{"compound": "orthorhombic RhSi", "space_group": "Pnma, #62", "system": "potassium impurity atoms dissolved, chemical-potential range limited by precipitation of the pure elements or by vacancies forming spontaneously, without other compounds as competing phases", "method": "RPBE on r2SCAN geometries", "remark": "the same calculation in r2SCAN missed its lab check; this route is in doubt", "equilibrium activation energy of diffusion by Si vacancies, from its most stable site (Rh-rich) [eV]": 1.70, "equilibrium activation energy of diffusion by Si vacancies, from its most stable site (Si-rich) [eV]": 4.50}
{"compound": "orthorhombic TiSi", "space_group": "Pnma, #62", "system": "cadmium impurity atoms dissolved, chemical-potential range limited by precipitation of the pure elements or by vacancies forming spontaneously, without other compounds as competing phases", "method": "PBEsol on r2SCAN geometries", "remark": "the same calculation in r2SCAN missed its lab check; this route is in doubt", "equilibrium activation energy of diffusion by Si vacancies, from its most stable site (Ti-rich) [eV]": 4.25, "equilibrium activation energy of diffusion by Si vacancies, from its most stable site (Si-rich) [eV]": 6.56}
{"compound": "NbSi2", "space_group": "P6222", "system": "dissolved Zn, rich limits set by the pure elements or spontaneous vacancies, ignoring other compounds", "method": "PBEsol on r2SCAN geometries", "remark": "the same calculation in r2SCAN missed its lab check", "equilibrium activation energy of diffusion by Si vacancies, from its most stable site (Nb-rich) [eV]": 2.60, "equilibrium activation energy of diffusion by Si vacancies, from its most stable site (Si-rich) [eV]": 3.58}
{"compound": "orthorhombic IrSi", "space_group": "Pnma, #62", "system": "gold impurity atoms dissolved, chemical-potential range limited by precipitation of the pure elements or by vacancies forming spontaneously, without other compounds as competing phases", "method": "RPBE on r2SCAN geometries", "remark": "the same calculation in r2SCAN missed its lab check", "equilibrium activation energy of diffusion by Si vacancies, from its most stable site (Ir-rich) [eV]": 3.19, "equilibrium activation energy of diffusion by Si vacancies, from its most stable site (Si-rich) [eV]": 7.17}
{"compound": "orthorhombic ZrSi2", "space_group": "Cmcm, #63", "system": "germanium impurity atoms dissolved, chemical-potential range limited by precipitation of the pure elements or by vacancies forming spontaneously, without other compounds as competing phases", "method": "optB86b-vdW on r2SCAN geometries", "remark": "the same calculation in r2SCAN missed its lab check", "equilibrium activation energy of diffusion by Si vacancies, from its most stable site (Zr-rich) [eV]": 1.05, "equilibrium activation energy of diffusion by Si vacancies, from its most stable site (Si-rich) [eV]": 2.05}
{"compound": "cubic RuSi", "space_group": "Pm-3m, #221", "system": "beryllium impurity atoms dissolved, chemical-potential range limited by precipitation of the pure elements or by vacancies forming spontaneously, without other compounds as competing phases", "method": "PBEsol on r2SCAN geometries", "remark": "the same calculation in r2SCAN missed its lab check; may not be converged with the cell's size; this route is in doubt", "equilibrium activation energy of diffusion by Si vacancies, from its most stable site (Ru-rich) [eV]": 2.37, "equilibrium activation energy of diffusion by Si vacancies, from its most stable site (Si-rich) [eV]": 3.29}